{"compound": "SrZnBiH(11-20) slab", "space_group": "P3m1, No. 156", "system": "thickness t = 13.5 Å", "method": "DFT (r2SCAN)", "calculated band-gap energy [eV]": 1.51}
{"compound": "NbBC", "space_group": "P-6m2, No. 187", "method": "MS2", "calculated band-gap energy [eV]": 0.00}
{"compound": "CsRb2Ag3As2", "space_group": "R-3m, No. 166", "method": "PBEsol+D3(BJ)", "calculated band-gap energy [eV]": 1.38}
{"compound": "TiNiP(001) slab", "space_group": "Pnma, No. 62", "system": "thickness t = 6.9 Å", "method": "hybrid DFT (HSE06)", "calculated band-gap energy [eV]": 0.00}
{"compound": "Pd3NiSi2Ge2", "space_group": "Pm, No. 6", "method": "DFT-PBEsol", "calculated band-gap energy [eV]": 0.00}
{"compound": "K2CuO2", "space_group": "I4/mmm, No. 139", "method": "OFR2", "calculated band-gap energy [eV]": 0.00}
{"compound": "In3GaSb4", "space_group": "Amm2, No. 38", "method": "HISS+SOC", "calculated band-gap energy [eV]": 0.47}
{"compound": "HfTi3C2N2(110) slab", "space_group": "P4mm, No. 99", "system": "thickness t = 6.5 Å", "method": "HISS", "calculated band-gap energy [eV]": 0.00}